Simulation summary

Calculations on Mn3VP4 (space group Pm) with the RPA on a reaction (on r²SCAN's orbitals, with some energies from r²SCAN) (remark: from its rivals) yield a RPA average voltage vs. Li down to 0.05 V of 0.69 V.
With the RPA on a reaction (on r²SCAN's orbitals, with some energies from r²SCAN), we obtain for Mn3CrP4 (space group Pm) (remark: from its rivals) a RPA average voltage vs. Li down to 0.05 V of 0.74 V.